Formula  Space group  System  Method  Remark  Result
HfO2  P42/nmc  Sn substituting for Hf, under +0.75% of biaxial strain in the (001) plane, 1 in 8  r2SCAN+rVV10  doubtful: it includes the strain energy of another functional's geometry  substitution energy 6.2 eV
trigonal TaSi₄C₅  P3m1  neutral tantalum vacancy defect, 40-atom cell, from the pure elements  PET-MAD-S 1.6 (machine-learned potential)  -  formation energy E_f 4.1 eV